Calculated properties

| formula | symmetry | case | theory | remark | result |
|---|---|---|---|---|---|
| TiC | Fm-3m | one He atom captured by the Ti monovacancy, V_Ti-trapped He, 5 Ti/14 C coordination, host C relaxed away from lattice sites, V_Ti formation counted, referenced to He(g) and pure Ti | PBEsol on rescaled r2SCAN geometries | not checked against measurements | solution energy without ZPE correction 7.38 eV; solution energy including r2SCAN zero-point energy 7.44 eV |
| IrAl | Pm-3m | Sc on Ir's site | PBEsol on r2SCAN geometries | not checked against measurements; may not be converged with the cell's size | dissolution energy of Sc with elemental bulk Sc and Ir as reference states 1.65 eV |
| interstitial Y in amorphous Ta3N5 | - | charge state +3, EF at midgap, averaged over the lowest-energy site of each cell | HSE06 on r2SCAN geometries | not checked against measurements; a learned potential made the glass | E_sol vs. isolated Y atom -10.51 eV |
| interstitial Bi atom in porous organosilicate glass (SiCOH) with two methyls per three Si atoms | - | charge state +2, EF at midgap, averaged over the lowest-energy site of each cell | r²SCAN | not checked against measurements; the glass is a bond-switching model | E_sol vs. bulk Bi 5.41 eV; E_sol vs. isolated Bi atom 3.13 eV |
| AlTiN2 | I4_1/amd | indium-on-aluminum substitution, atomically ordered alloy | r²SCAN | not checked against measurements | dissolution energy of In with elemental bulk In and Al as reference states 4.60 eV |
| interstitial Ir in amorphous SrTiO3 | - | charge state +1, EF at midgap, averaged over the lowest-energy site of each cell | DD-PBE0 on r2SCAN geometries | not checked against measurements; a learned potential made the glass | E_sol vs. isolated Ir atom -4.56 eV |
| Ni2Si | Pnma | molybdenum-on-nickel substitution, most stable of the symmetry-inequivalent sites | PBEsol on r2SCAN geometries | not checked against measurements | dissolution energy of Mo with elemental bulk Mo and Ni as reference states 1.10 eV |
| IrSi | Pnma | Ru on Ir's site, rich limits set by the pure elements or spontaneous vacancies, ignoring other compounds | optB86b-vdW on r2SCAN geometries | not checked against measurements | heat of solution of bulk ruthenium at the Ir-rich limit 0.37 eV; heat of solution of bulk ruthenium at the Si-rich limit -0.93 eV |
| Nb2N | P-31m | platinum-on-niobium substitution, element-rich limits at μi = μi(pure element) or where a vacancy formation energy reaches zero, other compounds neglected | RPBE on r2SCAN geometries | not checked against measurements | heat of solution of bulk platinum at the Nb-rich limit 2.26 eV; heat of solution of bulk platinum at the N-rich limit 1.04 eV |
| NbSi2 | P6_222 | scandium-on-niobium substitution | PBEsol on r2SCAN geometries | not checked against measurements | dissolution energy of Sc with elemental bulk Sc and Nb as reference states 0.44 eV |
| interstitial Ni in amorphous MgSiO3 | - | charge state +1, EF at midgap, averaged over the lowest-energy site of each cell | r²SCAN | not checked against measurements; a learned potential made the glass; the glass settled further in some cells | E_sol vs. bulk Ni 1.29 eV; E_sol vs. isolated Ni atom -3.30 eV |
| NiSi2 | Fm-3m | nitrogen interstitial, lowest-energy site, N coordinated by 2 Si and 1 Ni, N from NH3 with H2 as by-product | r2SCAN+rVV10 on rescaled r2SCAN geometries | not checked against measurements | solution energy without ZPE correction 2.45 eV; solution energy including r2SCAN zero-point energy 2.04 eV |
| Ta5N6 | P6_3/mcm | bismuth-on-nitrogen substitution | RPBE on r2SCAN geometries | not checked against measurements | solution energy of Bi relative to bulk Bi and N2 7.76 eV |
| MoN | Pnma | B trapped at a vacancy of N, B next to 6 Mo, including the vacancy's formation, B taken from B2H6 with release of H2, removed N referred to the pure element | RPBE on rescaled r2SCAN geometries | not checked against measurements; the defect's cell may have distorted, which slightly raises its energy | solution energy without ZPE correction 0.70 eV; solution energy including r2SCAN zero-point energy 0.40 eV |
| TaN | P-6m2 | potassium-on-tantalum substitution, element-rich limits at μi = μi(pure element) or where a vacancy formation energy reaches zero, other compounds neglected | PBEsol on r2SCAN geometries | not checked against measurements; a structure wasn't relaxed in its final electronic state | heat of solution of bulk potassium at the Ta-rich limit 7.00 eV; heat of solution of bulk potassium at the N-rich limit 4.33 eV |
| IrO2 | P4_2/mnm | titanium-on-iridium substitution, element-rich limits at μi = μi(pure element) or where a vacancy formation energy reaches zero, other compounds neglected | PBEsol on r2SCAN geometries | not checked against measurements | heat of solution of bulk titanium at the Ir-rich limit -6.31 eV; heat of solution of bulk titanium at the O-rich limit -8.96 eV |
| TiSi | Pnma | K on Si's site | RPBE on r2SCAN geometries | not checked against measurements | dissolution energy of K with elemental bulk K and Si as reference states 6.89 eV |
| an extra P atom in amorphous Ti35Al15N50 | - | relaxed from the largest voids, mean over sites | PBEsol on r2SCAN geometries | not checked against measurements; a learned potential made the glass | E_sol vs. bulk P -0.06 eV |
| interstitial Ni in amorphous Nb2O5 | - | defect charge 0, energetically preferred site of each cell, arithmetic mean over cells | PBEsol on r2SCAN geometries | not checked against measurements; a learned potential made the glass; charge or spin leaves the guest in some cells; an electronic state is unsure; this method may prefer other sites | E_sol vs. bulk Ni 1.39 eV; E_sol vs. isolated Ni atom -4.07 eV |
| NiSi | Pnma | Be on Ni's site | PBEsol on r2SCAN geometries | not checked against measurements | dissolution energy of Be with elemental bulk Be and Ni as reference states 1.95 eV |
| Mo3Si | Pm-3n | interstitial P, most stable site, P taken from PH3 with release of H2 | r2SCAN+rVV10 on rescaled r2SCAN geometries | not checked against measurements | solution energy without ZPE correction 5.34 eV; solution energy including r2SCAN zero-point energy 5.17 eV |
| interstitial Co in amorphous La2O3 | - | charge state +2, EF at midgap, averaged over the lowest-energy site of each cell | DD-PBE0 on r2SCAN geometries | not checked against measurements; a learned potential made the glass; the glass settled further in some cells | E_sol vs. isolated Co atom -4.00 eV |
| Nb | Im-3m | B bound to a monovacancy, boron uptake from B2H6 with H2 evolution, at a site bordered by 11 Nb, counting the cost of creating the vacancy | r2SCAN+rVV10 on rescaled r2SCAN geometries | not checked against measurements | solution energy without ZPE correction 1.43 eV; solution energy including r2SCAN zero-point energy 1.02 eV |
| interstitial K in amorphous W39Si23N38 | - | largest interstitial voids as initial sites, relaxed, arithmetic mean over sites | PBEsol on r2SCAN geometries | not checked against measurements; a learned potential made the glass; the glass settled further at some sites | E_sol vs. bulk K 0.16 eV |